## D022 HfGa3 [I4/mmm], crystal structure from r2SCAN
LAK results
ballistic-limit conductance per cross-sectional area, current crossing the (001) plane: 0.463 ×10¹⁵ S/m²
ballistic-limit conductance per cross-sectional area, current crossing the (100) plane: 0.526 ×10¹⁵ S/m²
ballistic-limit conductance per cross-sectional area, current crossing the (110) plane: 0.481 ×10¹⁵ S/m²
ballistic-limit conductance per cross-sectional area, current crossing the (101) plane: 0.524 ×10¹⁵ S/m²
ballistic-limit conductance per cross-sectional area, current crossing the (111) plane: 0.484 ×10¹⁵ S/m²

## iridium ditelluride [P-3m1], crystal structure from r2SCAN
LAK results
remark: without dispersion, so weakly bound layers or chains may lie too far apart
ballistic-limit conductance per cross-sectional area, current crossing the (0001) plane: 0.418 ×10¹⁵ S/m²
ballistic-limit conductance per cross-sectional area, current crossing the (10-10) plane: 0.600 ×10¹⁵ S/m²
ballistic-limit conductance per cross-sectional area, current crossing the (11-20) plane: 0.596 ×10¹⁵ S/m²
ballistic-limit conductance per cross-sectional area, current crossing the (10-11) plane: 0.552 ×10¹⁵ S/m²

## ScRhSi [Pnma], at the r2SCAN equilibrium geometry, lattice constants ordered b < a < c
r2SCAN results
ballistic-limit conductance per cross-sectional area, current crossing the (001) plane: 0.255 ×10¹⁵ S/m²
ballistic-limit conductance per cross-sectional area, current crossing the (100) plane: 0.227 ×10¹⁵ S/m²
ballistic-limit conductance per cross-sectional area, current crossing the (010) plane: 0.352 ×10¹⁵ S/m²
ballistic-limit conductance per cross-sectional area, current crossing the (110) plane: 0.326 ×10¹⁵ S/m²
ballistic-limit conductance per cross-sectional area, current crossing the (101) plane: 0.267 ×10¹⁵ S/m²
ballistic-limit conductance per cross-sectional area, current crossing the (011) plane: 0.344 ×10¹⁵ S/m²

## Pd5InP [P4/mmm], crystal structure from r2SCAN
PBEsol results
ballistic-limit conductance per cross-sectional area, current crossing the (001) plane: 0.298 ×10¹⁵ S/m²
ballistic-limit conductance per cross-sectional area, current crossing the (100) plane: 0.212 ×10¹⁵ S/m²
ballistic-limit conductance per cross-sectional area, current crossing the (110) plane: 0.224 ×10¹⁵ S/m²
ballistic-limit conductance per cross-sectional area, current crossing the (101) plane: 0.238 ×10¹⁵ S/m²
ballistic-limit conductance per cross-sectional area, current crossing the (111) plane: 0.234 ×10¹⁵ S/m²

## La2Te5 [Cmcm], DFT-r2SCAN optimised structure, a0 < c0 < b0
r2SCAN results
remark: without dispersion, so weakly bound layers or chains may lie too far apart
ballistic-limit conductance per cross-sectional area, current crossing the (001) plane: 0.415 ×10¹⁵ S/m²
ballistic-limit conductance per cross-sectional area, current crossing the (100) plane: 0.414 ×10¹⁵ S/m²
ballistic-limit conductance per cross-sectional area, current crossing the (010) plane: 0.00291 ×10¹⁵ S/m²
ballistic-limit conductance per cross-sectional area, current crossing the (110) plane: 0.412 ×10¹⁵ S/m²
ballistic-limit conductance per cross-sectional area, current crossing the (101) plane: 0.343 ×10¹⁵ S/m²
ballistic-limit conductance per cross-sectional area, current crossing the (011) plane: 0.413 ×10¹⁵ S/m²

## LuNi2Ge2 [I4/mmm]
TASK results
remark: not checked against measurements
ballistic-limit conductance per cross-sectional area, current crossing the (001) plane: 0.760 ×10¹⁵ S/m²
ballistic-limit conductance per cross-sectional area, current crossing the (100) plane: 0.648 ×10¹⁵ S/m²
ballistic-limit conductance per cross-sectional area, current crossing the (110) plane: 0.625 ×10¹⁵ S/m²
ballistic-limit conductance per cross-sectional area, current crossing the (101) plane: 0.682 ×10¹⁵ S/m²
ballistic-limit conductance per cross-sectional area, current crossing the (111) plane: 0.644 ×10¹⁵ S/m²
orientation-averaged ballistic conductance per unit area: 0.696 ×10¹⁵ S/m²

## Sr3Tl5 [Cmcm], at the r2SCAN equilibrium geometry, lattice constants ordered b < a < c
PBEsol results
ballistic-limit conductance per cross-sectional area, current crossing the (001) plane: 0.283 ×10¹⁵ S/m²
ballistic-limit conductance per cross-sectional area, current crossing the (100) plane: 0.239 ×10¹⁵ S/m²
ballistic-limit conductance per cross-sectional area, current crossing the (010) plane: 0.230 ×10¹⁵ S/m²
ballistic-limit conductance per cross-sectional area, current crossing the (110) plane: 0.249 ×10¹⁵ S/m²
ballistic-limit conductance per cross-sectional area, current crossing the (101) plane: 0.264 ×10¹⁵ S/m²
ballistic-limit conductance per cross-sectional area, current crossing the (011) plane: 0.263 ×10¹⁵ S/m²

## CsCl-type MgRh [Pm-3m]
r²SCAN with spin–orbit coupling results
remark: not checked against measurements
ballistic-limit conductance per cross-sectional area, current crossing the (001) plane: 0.954 ×10¹⁵ S/m²
ballistic-limit conductance per cross-sectional area, current crossing the (110) plane: 0.960 ×10¹⁵ S/m²
ballistic-limit conductance per cross-sectional area, current crossing the (111) plane: 0.993 ×10¹⁵ S/m²
orientation-averaged ballistic conductance per unit area: 0.965 ×10¹⁵ S/m²

## SrZn5 [P6/mmm], r2SCAN structure
LAK results
ballistic-limit conductance per cross-sectional area, current crossing the (0001) plane: 0.562 ×10¹⁵ S/m²
ballistic-limit conductance per cross-sectional area, current crossing the (10-10) plane: 0.532 ×10¹⁵ S/m²
ballistic-limit conductance per cross-sectional area, current crossing the (11-20) plane: 0.560 ×10¹⁵ S/m²
ballistic-limit conductance per cross-sectional area, current crossing the (10-11) plane: 0.630 ×10¹⁵ S/m²

## β′-AgCd
RPBE results
remark: not checked against measurements; the lattice has imaginary phonons at 295 K in one or more functionals
ballistic-limit conductance per cross-sectional area, current crossing the (001) plane: 0.801 ×10¹⁵ S/m²
ballistic-limit conductance per cross-sectional area, current crossing the (110) plane: 0.777 ×10¹⁵ S/m²
ballistic-limit conductance per cross-sectional area, current crossing the (111) plane: 0.822 ×10¹⁵ S/m²
orientation-averaged ballistic conductance per unit area: 0.796 ×10¹⁵ S/m²

## CaAg [Cmcm]
HSE06 results
remark: not checked against measurements
ballistic-limit conductance per cross-sectional area, current crossing the (001) plane: 0.631 ×10¹⁵ S/m²
ballistic-limit conductance per cross-sectional area, current crossing the (100) plane: 0.425 ×10¹⁵ S/m²
ballistic-limit conductance per cross-sectional area, current crossing the (010) plane: 0.499 ×10¹⁵ S/m²
ballistic-limit conductance per cross-sectional area, current crossing the (110) plane: 0.450 ×10¹⁵ S/m²
ballistic-limit conductance per cross-sectional area, current crossing the (101) plane: 0.576 ×10¹⁵ S/m²
ballistic-limit conductance per cross-sectional area, current crossing the (011) plane: 0.628 ×10¹⁵ S/m²

## ScGe2 [Cmcm], r2SCAN structure, axes c < a < b
HSE06 results
ballistic-limit conductance per cross-sectional area, current crossing the (001) plane: 0.709 ×10¹⁵ S/m²
ballistic-limit conductance per cross-sectional area, current crossing the (100) plane: 0.596 ×10¹⁵ S/m²
ballistic-limit conductance per cross-sectional area, current crossing the (010) plane: 0.436 ×10¹⁵ S/m²
ballistic-limit conductance per cross-sectional area, current crossing the (110) plane: 0.590 ×10¹⁵ S/m²
ballistic-limit conductance per cross-sectional area, current crossing the (101) plane: 0.634 ×10¹⁵ S/m²
ballistic-limit conductance per cross-sectional area, current crossing the (011) plane: 0.704 ×10¹⁵ S/m²

## YPd3S4 [Pm-3n], crystal structure from r2SCAN
PBEsol results
ballistic-limit conductance per cross-sectional area, current crossing the (001) plane: 0.264 ×10¹⁵ S/m²
ballistic-limit conductance per cross-sectional area, current crossing the (110) plane: 0.289 ×10¹⁵ S/m²
ballistic-limit conductance per cross-sectional area, current crossing the (111) plane: 0.304 ×10¹⁵ S/m²

## TiCuGe [Pnma], at the r2SCAN equilibrium geometry, lattice constants ordered b < a < c
PBEsol results
ballistic-limit conductance per cross-sectional area, current crossing the (111) plane: 0.362 ×10¹⁵ S/m²

## CsCl-type RhBe, crystal structure from r2SCAN
r2SCAN results
ballistic-limit conductance per cross-sectional area, current crossing the (001) plane: 1.35 ×10¹⁵ S/m²
ballistic-limit conductance per cross-sectional area, current crossing the (110) plane: 1.37 ×10¹⁵ S/m²
ballistic-limit conductance per cross-sectional area, current crossing the (111) plane: 1.39 ×10¹⁵ S/m²

## tetraberyllium boride [P4/nmm], crystal structure from r2SCAN
PBEsol results
ballistic-limit conductance per cross-sectional area, current crossing the (001) plane: 0.303 ×10¹⁵ S/m²
ballistic-limit conductance per cross-sectional area, current crossing the (100) plane: 0.598 ×10¹⁵ S/m²
ballistic-limit conductance per cross-sectional area, current crossing the (110) plane: 0.597 ×10¹⁵ S/m²
ballistic-limit conductance per cross-sectional area, current crossing the (101) plane: 0.575 ×10¹⁵ S/m²
ballistic-limit conductance per cross-sectional area, current crossing the (111) plane: 0.577 ×10¹⁵ S/m²

## NbNi3 [Pmmn], r2SCAN structure, axes a < c < b
r2SCAN results
ballistic-limit conductance per cross-sectional area, current crossing the (111) plane: 0.555 ×10¹⁵ S/m²

## ZrPtGa [P-62c], crystal structure from r2SCAN
r²SCAN with spin–orbit coupling results
ballistic-limit conductance per cross-sectional area, current crossing the (0001) plane: 0.223 ×10¹⁵ S/m²
ballistic-limit conductance per cross-sectional area, current crossing the (10-10) plane: 0.0863 ×10¹⁵ S/m²
ballistic-limit conductance per cross-sectional area, current crossing the (11-20) plane: 0.0875 ×10¹⁵ S/m²
ballistic-limit conductance per cross-sectional area, current crossing the (10-11) plane: 0.159 ×10¹⁵ S/m²

## PdTl2 [I4/mcm], crystal structure from r2SCAN
r²SCAN with spin–orbit coupling results
ballistic-limit conductance per cross-sectional area, current crossing the (001) plane: 0.431 ×10¹⁵ S/m²
ballistic-limit conductance per cross-sectional area, current crossing the (100) plane: 0.482 ×10¹⁵ S/m²
ballistic-limit conductance per cross-sectional area, current crossing the (110) plane: 0.465 ×10¹⁵ S/m²
ballistic-limit conductance per cross-sectional area, current crossing the (101) plane: 0.444 ×10¹⁵ S/m²
ballistic-limit conductance per cross-sectional area, current crossing the (111) plane: 0.466 ×10¹⁵ S/m²

## Rh7B3 [P6_3mc], crystal structure from r2SCAN
r²SCAN with spin–orbit coupling results
ballistic-limit conductance per cross-sectional area, current crossing the (0001) plane: 0.408 ×10¹⁵ S/m²
ballistic-limit conductance per cross-sectional area, current crossing the (10-10) plane: 0.488 ×10¹⁵ S/m²
ballistic-limit conductance per cross-sectional area, current crossing the (11-20) plane: 0.487 ×10¹⁵ S/m²
ballistic-limit conductance per cross-sectional area, current crossing the (10-11) plane: 0.463 ×10¹⁵ S/m²

## Na2HgPb [Cmcm], r²SCAN geometry, cell setting with c < b < a
r2SCAN results
ballistic-limit conductance per cross-sectional area, current crossing the (001) plane: 0.167 ×10¹⁵ S/m²
ballistic-limit conductance per cross-sectional area, current crossing the (100) plane: 0.0571 ×10¹⁵ S/m²
ballistic-limit conductance per cross-sectional area, current crossing the (010) plane: 0.153 ×10¹⁵ S/m²
ballistic-limit conductance per cross-sectional area, current crossing the (110) plane: 0.130 ×10¹⁵ S/m²
ballistic-limit conductance per cross-sectional area, current crossing the (101) plane: 0.147 ×10¹⁵ S/m²
ballistic-limit conductance per cross-sectional area, current crossing the (011) plane: 0.154 ×10¹⁵ S/m²

## 4H-metallic silver
RPBE results
remark: not checked against measurements
ballistic-limit conductance per cross-sectional area, current crossing the (0001) plane: 0.809 ×10¹⁵ S/m²
ballistic-limit conductance per cross-sectional area, current crossing the (10-10) plane: 0.823 ×10¹⁵ S/m²
ballistic-limit conductance per cross-sectional area, current crossing the (11-20) plane: 0.870 ×10¹⁵ S/m²
ballistic-limit conductance per cross-sectional area, current crossing the (10-11) plane: 0.825 ×10¹⁵ S/m²
orientation-averaged ballistic conductance per unit area: 0.834 ×10¹⁵ S/m²

## A15 Zr3Au, crystal structure from r2SCAN
r2SCAN results
ballistic-limit conductance per cross-sectional area, current crossing the (001) plane: 0.513 ×10¹⁵ S/m²
ballistic-limit conductance per cross-sectional area, current crossing the (110) plane: 0.548 ×10¹⁵ S/m²
ballistic-limit conductance per cross-sectional area, current crossing the (111) plane: 0.563 ×10¹⁵ S/m²

## Li2AuSn2 [I4_1/amd], crystal structure from r2SCAN
HSE06 results
ballistic-limit conductance per cross-sectional area, current crossing the (001) plane: 0.314 ×10¹⁵ S/m²
ballistic-limit conductance per cross-sectional area, current crossing the (100) plane: 0.417 ×10¹⁵ S/m²
ballistic-limit conductance per cross-sectional area, current crossing the (110) plane: 0.418 ×10¹⁵ S/m²
ballistic-limit conductance per cross-sectional area, current crossing the (101) plane: 0.415 ×10¹⁵ S/m²
ballistic-limit conductance per cross-sectional area, current crossing the (111) plane: 0.416 ×10¹⁵ S/m²